crystal  system  method  remark  result
amorphous InGaZnO4 of low density (5.53 g/cm³)  O atom (of a hydroxyl; neighbours Ga at 1.90 Å (which has 4 O), Ga at 1.97 Å (6 O); H at 1.021 Å; 1.02 Å from the defect) at interstitial H (charge -1; as a hydroxyl; nearest metals Ga at 2.4 Å, Ga at 2.5 Å, Zn at 2.5 Å, Zn at 2.7 Å and In at 2.9 Å)  r2SCAN  not checked against measurements; a learned potential made the glass; metals trap two of the electrons, and in HSE06 such forms are almost never as stable as charge +1; includes a lasting rearrangement of the glass; without the cell's charged background, about 0.2 eV higher per unit of positive charge; with the core hole its sign may differ  initial-state O 1s core-level binding energy shift relative to the O average in the defect-free film 0.42 eV; defect-induced initial-state shift in the O 1s binding energy of the same atom 0.89 eV
gaseous RhCp(NMe3)  name: (cyclopentadienyl)(trimethylamine)rhodium  r²SCAN-D4//ωB97X-D3(BJ)  not checked against measurements; a ground state's spin is unsure; the ion is at best metastable  VDE of the anion 0.57 eV
chlorine at the coincidence-lattice interface of iridium (111) with the oxygen-terminated (0001) face of α-quartz SiO2  one impurity atom per 0.83 nm², near-coincidence match of 13:4 surface cells, in-plane rotation 13.9°, misfit accommodated by straining SiO2 -0.4% and -0.4%  r2SCAN  not checked against measurements; an idealized interface, with no sites tried inside the SiO2; the partner has distorted; the fracture surfaces are metastable; the bare oxygen-rich face may have a lower form  E_seg^FS, solute from a bulk substitutional site in Ir to the Ir fracture surface (negative = binding) -6.34 eV
Si(111):H with one H per top Si  etch step (*Si)GeCl3 + Cl(g) → *Si• + GeCl4(g) (Cl• breaking the last Ge-Si back bond, from the Ge side), in-plane supercell area: 1.15 nm2  HSE06-D3(BJ)//r²SCAN+rVV10 with a ωB97M-V cluster correction  r2SCAN+rVV10 missed its lab check on barriers; its electronic state is in doubt; semilocal DFT tends to lower or remove radicals' barriers; the saddle covers only a later part of the step  overall activation barrier including product desorption (maximum energy increase from any state to a subsequent one) 0.46 eV